With r²SCAN, we obtain for NaTl4Br3I2 (C2/m, No. 12) a cell volume per atom of 38.1 Å³/atom.